Computed values

Crystal, Space group, Functional, net magnetic moment μ [μB/atom]
CsRb2F6, Immm, PBE0, 0.0